compound  system  method  remark  result
clean (111) facet of Cu2O  etch step CF4(g) → CF3 (near the surface, with no covalent bond to it) + F (on 1 Cu), with the surface's Cu-Cu and Cu-Cu formed (CF4 breaking its C-F bond), simulation box with 1.24 nm² in-plane area  HSE06-D3(BJ)//r2SCAN+rVV10  its electronic state is in doubt; the surface is metastable, as it has a lower form  computed thin-slab energy gap at the reaction saddle point, taking surface states into account 0.65 eV; computed bandgap of the thin slab with surface states in the adsorbed-product configuration 0.66 eV
gaseous GaH  name: gallium monohydride  binary-encounter-Bethe (BEB) theory on G0W0 levels//ωB97X-D3(BJ)  this method missed its lab check  σ_max (total electron-impact ionization) 4.40 Å²
reaction SiH4* → SiH3* + H* on Si-terminated IrSi(011) (axes b < a < c) precovered with 2.5 CH2CHCH2 per nm²  slab area 1.57 × 10⁻¹⁴ cm² per cell  r2SCAN+rVV10//rev-vdW-DF2  not checked against measurements  energy change of the surface reaction, each species adsorbed on its own -2.36 eV
bare, unpassivated NiSi(010) (space group No. 62, Pnma setting, b shortest)  surface Ni atom (bonded to 5 Si, and to I of the adsorbate; 0.3 Å above the adsorbate-free surface's top heavy atom) beside intact adsorbed HI, θ = 0.89 nm⁻²  RPBE ΔSCF on r2SCAN+rVV10 geometries  its lab check passed, but had no case like this; the thin slab distorts; the surface is metastable, as it has a lower form; its calibration, in a metal, may not carry over; at best metastable, as a reacted form is lower  Ni 2p3/2 binding energy (referenced to the Fermi level, calibrated to one measured line) 852.74 eV
gas-phase ligand exchange Zr(N(CH3)2)4 + SiH2Cl2 → Zr(N(CH3)2)3Cl + SiH2ClN(CH3)2  -  ωB97X-D3(BJ)  -  length of the newly formed Zr–Cl bond in the first product 2.42 Å; Mayer bond order of the new Zr-Cl bond in the first product 0.97; partial atomic charge (Hirshfeld) on Zr in product 1 0.62 e; r_Si–N (new bond in product 2) 1.70 Å; Mayer bond order of the new Si-N bond in the second product 1.21; Hirshfeld atomic charge of Si in the second reaction product 0.36 e
indium gallium oxide (amorphous, 2 In per 1 Ga)  O atom (neighbours Ga at 1.90 Å (which has 6 O), Ga at 1.93 Å (5 O), In at 2.06 Å (6 O)), sample 2, generated by quenching, no defect introduced, smeared by 1 eV, energy axis anchored to the peak position measured for ZnO  r2SCAN with a full core hole  not checked against measurements; a learned potential made the glass  cross section at the 1st of 3 maxima in the O K-edge NEXAFS spectrum 0.99 Mb; X-ray absorption cross-section σ at the 2nd of 3 O K-edge peaks 0.79 Mb; peak absorption cross section σ_peak at the oxygen K edge (3rd peak out of 3) 0.87 Mb
AlN  Os-on-Al substitution, charge -1, spin 1, about C3v symmetry, nucleus: N with 3 Al at 1.82 to 1.85 Å and 1 Os at 2.12 Å, 2.12 Å from the atom with the most spin, mean of 3 alike  DD-PBE0 on HSE06 geometries  -  isotropic ¹⁴N hfcc 2.11 MHz; nitrogen-14 anisotropic hyperfine parameter (A∥ − a)/2 -1.42 MHz; ¹⁴N nuclear quadrupole coupling constant 1.28 MHz; site spin magnetisation (Voronoi-cell integration) 0.116 electrons
In dangling bond with two P and one O back bonds near the interface between Al2O3 and In-terminated InP(001)  0.4 Å into the InP from interface 2, the lower cation-terminated (001) face of InP against Al2O3, total charge 0, reaction: In-H + H2O → In-OH + H2  RPBE  one path at one site in one model; an end point may not be fully relaxed; not checked against measurements  reverse barrier 1.30 eV